r²SCAN+rVV10 run on Li2SnBi (space group Fm-3m) finished: magnetization M = 0.00 μB/atom
r²SCAN run on Ir₅Zn₂GaB₂ (space group No. 127) finished: magnetization M = 0.00 μB/atom
HSE run on BiBO₃ (space group No. 146) finished: magnetization M = 0.00 μB/atom
r²SCAN run on Na₃AuN₄ (space group No. 123) finished: magnetization M = 0.00 μB/atom
r²SCAN+rVV10 run on Ba₄PtSe₃ (space group No. 166) finished: magnetization M = 0.00 μB/atom
r²SCAN+rVV10 run on K₂BaAu₃Sb₃ (space group No. 193) finished: magnetization M = 0.00 μB/atom
GGA-PBE run on Lu₂BN (space group No. 63) finished: magnetization M = 0.00 μB/atom
r²SCAN run on KBa₄Nb₃S₁₂ (space group No. 1) finished: magnetization M = 0.00 μB/atom
r²SCAN+rVV10 run on Mn₃SnTe₄ (space group No. 166) finished: magnetization M = 0.00 μB/atom
GGA-PBEsol run on Pd₃ZnIn₂ (space group No. 164) finished: magnetization M = 0.00 μB/atom
r²SCAN+rVV10 run on Fr₂SnBi₂ (space group No. 72) finished: magnetization M = 0.00 μB/atom
r²SCAN run on MnNiSbAs (space group No. 156) finished: magnetization M = 0.00 μB/atom
rev-vdW-DF2 run on Hf₂SbTe (space group No. 187) finished: magnetization M = 0.00 μB/atom
HSE run on AgCdBr₃ (space group No. 148) finished: magnetization M = 0.00 μB/atom
r²SCAN+rVV10 run on CsBe2Br3Cl2 (space group C2) finished: magnetization M = 0.00 μB/atom
r²SCAN run on ScZnSn (space group No. 194) finished: magnetization M = 0.00 μB/atom
r²SCAN run on CuAu₂Zn (space group No. 225) finished: magnetization M = 0.00 μB/atom
r²SCAN run on K₂CdGe₂F₁₂ (space group No. 82) finished: magnetization M = 0.00 μB/atom
r²SCAN run on Zr₃Te (space group No. 221) finished: magnetization M = 0.00 μB/atom
r²SCAN run on Sc₂TcAg (space group No. 123) finished: magnetization M = 0.00 μB/atom
r²SCAN+rVV10 run on Sc(SCN)S (space group No. 59) finished: magnetization M = 0.00 μB/atom
DFT-LDA run on Zr₃Cu (space group No. 123) finished: magnetization M = 0.00 μB/atom
r²SCAN run on Ti₃AlC (space group No. 221) finished: magnetization M = 0.00 μB/atom
r²SCAN+rVV10 run on Cs₃GeI₃Br₂ (space group No. 63) finished: magnetization M = 0.00 μB/atom